DFT results

amorphous InGaZnO_x (In/Ga/Zn molar ratio 2/3/1), Ga atom (bonded to 4 O; 3.59 Å from the defect) at an O vacancy holding one H (charge -1; as H on metal; the missing O was bonded to 2 In and 2 Ga; nearest metals In at 1.6 Å, In at 2.1 Å, Ga at 2.2 Å, Ga at 2.3 Å and Zn at 3.4 Å) | HSE06 on r2SCAN geometries (remark: such values missed their lab check; a learned potential made the glass; metals trap two of the electrons, and in HSE06 such forms are almost never as stable as charge +1) | quadrupole interaction constant C_Q of the ⁷¹Ga nucleus: 13.9 MHz
amorphous InGaZnO_x (In/Ga/Zn molar ratio 2/1/3), Ga atom (bonded to 4 O at 1.82 to 1.87 Å), quenched structure 3, no defects | r2SCAN meta-GGA (remark: such values missed their lab check; a learned potential made the glass) | quadrupole interaction constant C_Q of the ⁷¹Ga nucleus: -14.0 MHz | EFG asymmetry parameter η: 0.69
amorphous InGaZnO_x (In/Ga/Zn molar ratio 3/2/1), Ga atom (bonded to 4 O; 3.68 Å from the defect) at an O vacancy (charge 0; the missing O was bonded to 1 In, 1 Ga and 2 Zn; nearest metals In at 1.7 Å, Zn at 1.9 Å, Zn at 2.2 Å, Ga at 2.6 Å and In at 3.6 Å) | r2SCAN meta-GGA (remark: such values missed their lab check; a learned potential made the glass; includes a lasting rearrangement of the glass) | quadrupole interaction constant C_Q of the ⁷¹Ga nucleus: 5.2 MHz | EFG asymmetry parameter η: 0.34
amorphous In-Ga-Zn oxide (In:Ga:Zn = 1:4:1), Ga atom (bonded to 5 O; 2.70 Å from the defect) at an O vacancy holding two H (charge +2; as one H on metal and a hydroxyl; the missing O was bonded to 3 Ga; nearest metals Ga at 1.5 Å, Zn at 2.9 Å, Ga at 3.0 Å, Ga at 3.0 Å and Ga at 3.0 Å) | HSE06 on r2SCAN geometries (remark: such values missed their lab check; a learned potential made the glass; includes a lasting rearrangement of the glass) | quadrupole interaction constant C_Q of the ⁷¹Ga nucleus: -9.4 MHz
amorphous InGaZnO_x (In/Ga/Zn molar ratio 1/2/1), Ga atom (bonded to 4 O; 2.46 Å from the defect) at an O vacancy holding two H (charge +2; as one H on metal and a hydroxyl; the missing O was bonded to 2 Ga and 1 Zn; nearest metals Ga at 1.6 Å, Zn at 2.7 Å, Ga at 2.8 Å, Ga at 2.8 Å and Ga at 3.1 Å) | r2SCAN meta-GGA (remark: such values missed their lab check; a learned potential made the glass; the sign means little, as η is near 1) | quadrupole interaction constant C_Q of the ⁷¹Ga nucleus: -21.6 MHz | EFG asymmetry parameter η: 0.92
amorphous InGaZnO_x (In/Ga/Zn molar ratio 1/3/6), Ga atom (neighbours O at 1.80, 1.84 and 1.91 Å; H at 1.60 Å; nearest metal Zn at 2.72 Å; 1.6 Å from the defect) at an O vacancy holding two H (charge 0; as two H on metals; the missing O was bonded to 2 Ga and 1 Zn; nearest metals Ga at 1.8 Å, Ga at 1.9 Å, Zn at 2.5 Å, Ga at 2.6 Å and Zn at 3.2 Å) | LAK on r2SCAN geometries (remark: such values missed their lab check; a learned potential made the glass) | quadrupole interaction constant C_Q of the ⁷¹Ga nucleus: 15.4 MHz | EFG asymmetry parameter η: 0.80
amorphous Ga-Zn mixed oxide with a molar Ga-to-Zn ratio of 2:1, Ga atom (bonded to 4 O; to 5 O without the defect; 3.70 Å from the defect) at interstitial H (charge +1; as a hydroxyl; nearest metals Ga at 2.4 Å, Ga at 2.5 Å, Zn at 2.5 Å, Ga at 2.6 Å and Ga at 3.4 Å) | HSE06 on r2SCAN geometries (remark: such values missed their lab check; a learned potential made the glass; includes a lasting rearrangement of the glass) | quadrupole interaction constant C_Q of the ⁷¹Ga nucleus: 20.0 MHz
amorphous InGaZnO_x (In/Ga/Zn molar ratio 4/1/1), Ga atom (bonded to 4 O at 1.79 to 1.93 Å), quenched structure 5, no defects | HSE06 on r2SCAN geometries (remark: such values missed their lab check; a learned potential made the glass) | quadrupole interaction constant C_Q of the ⁷¹Ga nucleus: 26.9 MHz